Compound & Space group & System & Theory & Remark & Calculated band gap [eV] & experiment \\
\hline
3C-AlN & - & - & DD-RSH-CAM & - & 5.5 & band gap 5.34 eV (zincblende) \\
NaAgGa$_2$Te$_4$ & #82 & -2.25% biaxial strain in the (001) plane & MN15-L & - & 1.4 & - \\
TiAu$_2$ & #139 & +2.4% biaxial strain in the (100) plane & HSE06 & - & 0.0 & - \\
CrFeCoPb & #216 & - & HSE06 & doubtful & 0.0 & - \\
FeMn3B2 & Fmm2 & +2% biaxial strain in the (001) plane, other dimensions held & HSE12s & - & 0.0 & - \\
rocksalt AlSb & #225 & - & HSE06 & - & 0.0 & AlSb (phase not stated): band gap 1.6 eV (indirect, approximate absorption edge, optical absorption) \\
CaCO$_3$ & #44 & - & HSE06 & doubtful: two programs disagree under PBEsol & 6.6 & - \\
Ca$_4$H$_5$F$_3$ & #215 & - & mBEEF & - & 4.2 & - \\
Cd$_2$HfZn$_3$ & #123 & - & HSE06 & - & 0.0 & - \\
NaCaAsO$_4$ & #82 & - & HSE06 & - & 5.3 & - \\
ordered Sn$_{0.875}$Si$_{0.125}$ & #160 & +0.75% biaxial strain in the (11-20) plane & HSE06 & - & 0.0 & - \\
AuCu2Sn & I-4m2 & - & PBEsol & - & 0.0 & - \\